Calculated properties

We ran DFT-r2SCAN on CrB-type YGe and found that its ΔH$_{f}$ is -0.98 eV/atom. When KCa$_{2}$YO$_{4}$ in No. 65 is calculated with r2SCAN+rVV10, the volumetric mass density is 3.85 g/cm3 and the atomization energy per atom is 5.77 eV/atom.